Calculated properties

Compound; Space group; Method; Average energy of a set of vacancies [eV]
YHfSb; P4/nmm; r²SCAN; 2.03
Ta5Ge3; I4/mcm; r²SCAN; 1.68
Sc4InGa; P-6m2; r²SCAN; 1.30
LaRu2Si2; I4/mmm; r²SCAN; 3.03
LaCuSi; I4_1md; r²SCAN; 1.94
MnSn3; P-1; r²SCAN; 0.62
Nb5CoGa2; I4/mcm; r²SCAN; 2.26
Zr4Mn3Fe3Ni2; P6_3/mmc; r²SCAN; 2.22
CaYPt2Sb2; P-4m2; r²SCAN; 1.41
NaRhSi; P4/nmm; r²SCAN; 1.84
Zr8Rh4PdCu3Sn8; P-4; r²SCAN; 2.60
LiZrCu4; F-43m; r²SCAN; 1.31